Task: estimate the r²SCAN+rVV10 result for Rb4I2BrCl [P2/m].
Answer: hole mass (along b) 1.9 m_e, hole mass (along a) 4.1 m_e and hole mass (normal to the ab plane) 42 m_e